Simulation summary

| compound | case | functional | remark | thermochemical threshold energy at 0 K [eV] |
|---|---|---|---|---|
| gas-phase dissociative ionization e⁻ + SnMeF2 → SnMeF + F⁺ + 2 e⁻ | - | r2SCAN-D4//ωB97X-D3(BJ) | not checked against measurements | 21.30 |
| the gas-phase dissociative electron attachment e⁻ + WCpH2 → WCpH⁻ + H | - | ωB97M-V//ωB97X-D3(BJ) | not checked against measurements; unsure, as CCSD(T) disagrees; a ground state's spin is unsure | 2.34 |
| gas-phase ion-pair formation e⁻ + nPr → CH3CH2CH⁺ (rearranged) + H⁻ + e⁻ | parent molecule: propyl radical | B2GP-PLYP-D3(BJ)//ωB97X-D3(BJ) | not checked against measurements | 10.36 |
| ionizing collision of an electron with a free SnClI₂ molecule producing SnI₂ + Cl⁺ + 2e | - | ωB97M-V//ωB97X-D3(BJ) | not checked against measurements | 15.12 |
| gas-phase dissociative ionization e⁻ + Y(vinyl)Cl2 → YCl2⁺ + C2H3 + 2 e⁻ | - | r2SCAN-D4//ωB97X-D3(BJ) | not checked against measurements | 9.86 |
| dipolar dissociation (DD) channel e⁻ + TaOCl₃ → O⁻ + [TaCl₃]⁺ + e⁻ (gas phase) | - | ωB97M-V//ωB97X-D3(BJ) | not checked against measurements | 14.13 |
| gas-phase dissociative ionization e⁻ + BH2Me → BH2 + CH3⁺ + 2 e⁻ | - | CCSD(T)//ωB97X-D3(BJ) | not checked against measurements | 14.27 |
| gas-phase dissociative ionization e⁻ + YCl2(NEtMe) → YCl(NEtMe) + Cl⁺ + 2 e⁻ | - | B2GP-PLYP-D3(BJ)//ωB97X-D3(BJ) | not checked against measurements | 18.25 |
| reaction TaF₅(PH₃)(g) + e⁻ → TaF₅⁺(g) + PH₃(g) + 2e⁻ | - | B2GP-PLYP-D3(BJ)//ωB97X-D3(BJ) | not checked against measurements | 14.07 |
| dipolar dissociation (DD) channel e⁻ + TiCl(OH)₃ → Cl⁻ + [Ti(OH)₃]⁺ + e⁻ (gas phase) | - | B2GP-PLYP-D3(BJ)//ωB97X-D3(BJ) | not checked against measurements | 8.03 |
| the gas-phase dissociative ionization e⁻ + SiF3(OSiH3) → SiF3⁺ + SiH3O + 2 e⁻ | - | r2SCAN-D4//ωB97X-D3(BJ) | not checked against measurements | 15.10 |
| gas-phase dipolar dissociation e⁻ + SF₄Cl → SF₃Cl⁺ (ion–neutral complex) + F⁻ + e⁻ | - | B2GP-PLYP-D3(BJ)//ωB97X-D3(BJ) | not checked against measurements | 8.75 |
| electron-impact cracking of ZrCl₂ gas to ZrCl⁺ + Cl + 2e⁻ | - | B2GP-PLYP-D3(BJ)//ωB97X-D3(BJ) | not checked against measurements | 11.90 |
| ionizing collision of an electron with a free PtO(OH) molecule producing Pt(OH) + O⁺ + 2e | - | ωB97M-V//ωB97X-D3(BJ) | not checked against measurements | 17.90 |
| gas-phase dissociative ionization e⁻ + NiF(dmamp) → Ni(dmamp)⁺ + F + 2 e⁻ | dmamp: 1-dimethylamino-2-methyl-2-propoxo | r2SCAN-D4//ωB97X-D3(BJ) | not checked against measurements | 11.61 |
| electron-impact cracking of GaBr₂I gas to GaBrI⁺ + Br + 2e⁻ | - | CCSD(T)//ωB97X-D3(BJ) | not checked against measurements | 11.02 |
| reaction ZrCl(NH₂)₃(g) + e⁻ → ZrCl(NH₂)₂⁺(g) + NH₂⁻(g) + e⁻ | - | CCSD(T)//ωB97X-D3(BJ) | not checked against measurements | 10.03 |
| gas-phase ion-pair formation e⁻ + LiMe → Li⁺ + CH3⁻ + e⁻ | - | CCSD(T)//ωB97X-D3(BJ) | not checked against measurements | 7.35 |
| GeH₂F + H⁻ channel of DEA to gaseous GeH₃F | - | ωB97M-V//ωB97X-D3(BJ) | not checked against measurements | 2.77 |
| gas-phase dissociative electron attachment e⁻ + Mo(allyl)(CO)2 → Mo(CO)2 + allyl⁻ | - | PBE0-D3(BJ)//ωB97X-D3(BJ) | not checked against measurements; a ground state's spin is unsure | 2.52 |
| the gas-phase ion-pair formation e⁻ + CrOBr2 → CrOBr⁺ + Br⁻ + e⁻ | - | ωB97M-V//ωB97X-D3(BJ) | not checked against measurements; a ground state's spin is unsure | 8.80 |
| SiCl₂(NH₃) + Cl⁻ channel of DEA to gaseous SiCl₃(NH₃) | - | ωB97M-V//ωB97X-D3(BJ) | not checked against measurements | -1.39 |
| ionizing collision of an electron with a free LaI₂ molecule producing LaI + I⁺ + 2e | - | r2SCAN-D4//ωB97X-D3(BJ) | not checked against measurements; includes a large, rough spin-orbit shift; a ground state's spin is unsure | 14.17 |
| dipolar dissociation (DD) channel e⁻ + FeCl₂(CO)₃ → Cl⁻ + [FeCl(CO)₃]⁺ + e⁻ (gas phase) | - | B2GP-PLYP-D3(BJ)//ωB97X-D3(BJ) | not checked against measurements; a ground state's spin is unsure | 6.91 |